First-principles data

At the HSE06 on r²SCAN geometries level, an O atom (bonded to 2 In, 1 Ga and 1 Zn at 1.82 to 2.49 Å) in a-InGaZnO4 (low density, 5.53 g/cc) (quenched, defect-free, sample ID 2) (remark: such values missed their lab check; a learned potential made the glass) shows a NQCC C_Q for ¹⁷O of 3.06 MHz.
At the r²SCAN + harmonic transition-state theory level, three-coordinated Ge defect (2 × Ge, 1 × O neighbors) near the interface of Ge(001) with HfO2 (0.4 Å into the Ge from interface 2, the lower (001) face of Ge against HfO2, total charge +1, reaction: Ge-H + H on an anion → bare Ge + H2) (remark: one path at one site in one model; the end is hardly a minimum; the end differs between HSE06 and r2SCAN; only H's modes are counted; no tunnelling; not checked against measurements) shows a KIE (k_H/k_D) of the reverse reaction at 125 °C of 1.5 and a KIE (k_H/k_D) of the reverse reaction at 400 °C of 1.4.
According to rev-vdW-DF2, Cl_Se in free-standing monolayer 1T-PtSe2 (remark: not checked against measurements) has a defect formation energy in the neutral charge state, with chemical potentials set by Cl2 gas and solid Se of 0.32 eV.
At the r²SCAN+rVV10 level, a cluster of 5 Bi atoms on a 1L h-BN sheet (lowest-energy isomer identified, without surface reaction) (remark: this method missed its lab check) shows a per-atom dissociation energy of the supported cluster into isolated adatoms of 1.78 eV, a reaction energy for cluster(N) → cluster(N−1) + isolated adatom, all adsorbed of 1.25 eV, an E_b = (E_slab + n E_atom − E_cluster/slab)/n of 1.96 eV and an energy required to break up into separate 3- and 2-atom clusters on the surface of 2.31 eV.
According to r²SCAN+rVV10, the reaction SiCl2(g) + H* → SiHCl2* (insertion in a surface bond) at a surface Si atom on H-passivated Si(111) (in-plane supercell area 1.15 nm²) has an interatomic distance of the newly created Si-Si bond in the reaction product of 2.36 Å and a Si–H distance for the bond formed in the reaction, in the product of 1.48 Å.
At the r²SCAN+rVV10 level, the etch step *Al + *NH2 + HF(g) → *Al-F + NH3(g) (HF turning NH2 into NH3) on AlN(10-10) passivated with a single NH2 on every outermost Al and a single H on every outermost N (A_cell = 0.93 nm²) (remark: the saddle covers only a later part of the step) shows a Al-F distance at the transition state (a bond that the reaction forms) of 2.51 Å, a N-H distance at the transition state (a bond that the reaction forms) of 1.02 Å, a scissile F–H bond length in the transition structure of 1.74 Å and a scissile N–Al bond length in the transition structure of 1.99 Å.
At the DD-RSH-CAM level, the W interstitial in tetragonal perovskite PbTiO3 (remark: a lower state may be missing; spin-orbit coupling matters here, and is left out; less sure for a partly filled d or f shell; an unsure finite-size correction; the guest may have taken a host atom's site; this method missed its lab check) shows a transition level (+6/+5) above E_v of 1.87 eV and a transition level (+6/+5) below E_c of 2.01 eV.
According to r2SCAN, cubic rocksalt (B1) AlN with zinc and titanium substituting 12.5% and 12.5% of the cations, respectively (fully relaxed, single Al36Zn6Ti6N48 SQS) (remark: the same calculation in r2SCAN+rVV10 missed its lab check) has a ΔE vs. wurtzite (B4) of 290.7 meV per formula unit.
According to HSE06 on r²SCAN geometries, the intrinsic stacking fault (ISF) on (111) in SiC in F-43m (stretched by 3% perpendicular to the plane, with the work term for that constant stress included) (remark: not checked against measurements) has a fault energy per unit area of -15.1 mJ/m².
At the ωB97X-D3(BJ) level, gaseous PtCl4⁺ (doublet, rearranged, cation of: platinum tetrachloride) (remark: a ground state's spin is unsure) shows a zero-point energy of 0.135 eV, a harmonic frequency of the softest vibrational mode of 50 1/cm and a largest harmonic wavenumber of 572 1/cm.
At the B2GP-PLYP-D3(BJ)//ωB97X-D3(BJ) level, the gas-phase dissociative electron attachment e⁻ + BCl2(NHMe) → BCl(NHMe) + Cl⁻ (remark: not checked against measurements) shows a thermochemical threshold E_th(0 K) of 1.61 eV.
At the r²SCAN+rVV10 level, the etch step *OH + *OH → *O + H2O(g) (H2O forming from OH and a neighbouring OH; once the site has reacted with 2 HF) on bare r-TiO2(110) (r = rutile) (1.15 nm² slab cell) (remark: sensitive to the slab's thickness) shows a transition-state Bader charge of the reacting H atom of 0.63 e.
According to r²SCAN + harmonic transition-state theory, a regular O atom near the interface of amorphous Al2O3 on amorphous InGaZnO4 (1.6 Å into the amorphous InGaZnO4 from interface 2, total charge +1, reaction: O-H → H on another O, sought towards the channel's middle) (remark: one path at one site in one model; an end point may not be fully relaxed; may include a change elsewhere in the stack; the products have a lower arrangement; only H's modes are counted; no tunnelling; not checked against measurements) has a KIE (k_H/k_D) of the reverse reaction at 125 °C of 3.6 and a KIE (k_H/k_D) of the reverse reaction at 400 °C of 2.4.
At the optB88-vdW//rev-vdW-DF2 level, the deposition of MoSi2(s) from Mo(PF3)6(g) and 4 SiH3Cl(g), releasing 6 PF3(g), 2 SiCl2(g) and 6 H2(g) (remark: this method missed its lab check, putting depositions too far uphill) shows a ZPE-uncorrected reaction energy (electronic energies only) of 4.42 eV, a reaction free energy at 200 °C with each gas at 1 bar of -2.37 eV, a reaction free energy at 300 °C with each gas at 1 bar of -3.63 eV and a reaction free energy at 400 °C with each gas at 1 bar of -4.89 eV.
According to transition-state theory on rev-vdW-DF2//r²SCAN+rVV10, MoCl5 adsorbed on a full inhibitor layer of trimethoxy(propyl)silane (bound by Si(nPr)(OMe)3 + H* → SiC5H13O2* + CH4O; 1.8 per nm²), less one molecule per cell, on TiN(111) covered by a complete O layer continuing the N sublattice, with H on one third of the O atoms (in-plane cell area 1.62 nm²) (remark: not checked against measurements; each molecule is taken to wait as the bound ion; the adsorbed precursor is ionized, so this holds only at about one per cell; with estimated vibrations) has an Arrhenius activation energy of molecular desorption at 400 °C of 1.78 eV, a log10(k_des/s⁻¹) for molecular desorption at 250 °C of -0.3, a log10(k_des/s⁻¹) for molecular desorption at 400 °C of 3.5 and a log10(k_des/s⁻¹) for molecular desorption at 550 °C of 5.9.
At the RPBE on r²SCAN geometries level, one impact of a neutral 50 eV Ar atom on Si3N4 (amorphous, with F and NH, rearranged) (incident along the normal, on a line that passes 1.77 Å from H 0.7 Å above the top and 1.30 Å from N at the top, slab at 0 K) (remark: not checked against measurements; a longer run might end differently; one trajectory, not a mean; a learned potential made the glass) shows a residual energy change ΔE (relaxed slab and departed species at rest minus unperturbed slab and free projectile) of 6.47 eV.
At the RPBE//rev-vdW-DF2 level, a (10-13) slab of VSi2 in P6222 (outer planes as cut: V/Si2/Si/V2 at depths of 0.0/0.3/0.6/0.9 Å) (remark: not checked against measurements) shows a vacuum work function of 4.3 eV. When VSi2 (P6222) is measured, the work function is 3.2 eV (298 K).
At the r²SCAN with HSE06 band edges level, interstitial P in α-Al2O3 in R-3c (with the pure elements as reservoirs) (remark: a lower state may be missing; not converged with the cell's size; an unsure finite-size correction; not checked against measurements) shows a formation energy with the Fermi level at midgap of 7.53 eV and a favored charge state for the Fermi level at the gap center of 3 e.
At the r²SCAN with semicore states level, an O atom (bonded to 2 In and 2 Zn at 1.97 to 2.14 Å) in amorphous In-Ga-Zn-O (In:Ga:Zn = 4:1:1) (quenched, defect-free, sample ID 3) (remark: such values missed their lab check; a learned potential made the glass) shows a NQCC C_Q for ¹⁷O of -1.31 MHz.
At the r2SCAN level, a Ga atom (with a share of the trapped electrons; neighbours O at 1.92, 1.95 and 1.97 Å; nearest metal Ga at 2.36 Å; 2.71 Å from the defect) at an O vacancy holding one H (charge -1; as H on metal; the missing O was bonded to 3 Ga; nearest metals Ga at 1.7 Å, Ga at 1.9 Å, Ga at 2.2 Å, Ga at 2.7 Å and Ga at 3.2 Å) in amorphous Ga2O3 (remark: such values missed their lab check; a learned potential made the glass; metals trap two of the electrons, and in HSE06 such forms are almost never as stable as charge +1; the sign means little, as η is near 1) shows a ⁷¹Ga C_Q of 18.9 MHz and an electric field gradient asymmetry parameter of 0.93.
At the CCSD(T)//ωB97X-D3(BJ) level, the gas-phase dissociative ionization e⁻ + AlH2(OEt) → AlH2⁺ + OEt + 2 e⁻ (remark: not checked against measurements; a structure keeps a stray imaginary mode) shows a thermochemical threshold E_th(0 K) of 12.11 eV.
According to ωB97M-V/SMD//B3LYP-D4, the aqueous cleavage of the Si-Si bond of SiH2-SiH2 in the ring SiH2(SiH2)4 (a cluster model of amorphous silicon) by F⁻ (3 additional explicit water molecules, 1 M etchant, associative mechanism) (remark: this method missed its lab check) has a largest free energy barrier at 25 °C measured from the reactants or any preceding minimum of 80.6 kJ/mol, a per-bond log10 TST rate (rate in s⁻¹) for 1 M etchant at T = 25 °C of -1.3 and a base-10 logarithm of the second-order rate constant per bond in L/(mol·s) from the Eyring equation at 25 °C and infinite dilution of -1.3.
At the ωB97X-D3(BJ) level, the reactant complex of the gas-phase reaction HfCl4 + Si(OH)(CH3)(OSiH3)2 → Hf(OSi(CH3)(OSiH3)2)Cl3 + HCl (singlet; second reactant: a molecular model of a silanol beside a methyl; surface modeled: a low-k organosilicate) shows a S − ΣS(free reactants) at 298 K, 1 bar of -205.6 J/(mol K), an additional inter-reactant Hf–O bond distance of 2.33 Å, a Hf-O MBO (additional reactant–reactant bond) of 0.27 and a total Hirshfeld charge of the reactant 1 fragment of -0.29 e.
At the TASK on r²SCAN geometries level, P63mc GaN containing 2.7×10²¹ cm⁻³ of Sn_Ga substitutional defects (6.25% of Ga sites) (neutral dopants in a periodic supercell, undoped r2SCAN lattice parameters, without SOC) (remark: the same calculation in HSE06 missed its lab check) shows an optical band gap widening of the undoped host with the same number of electrons in the rigid-band model of 2.227 eV, an optical effective mass for the same electron doping modeled by a rigid Fermi-level shift in the undoped host of 0.603 m0 and an unscreened ħω_p (undoped host, rigid bands, same electron concentration) of 2.51 eV.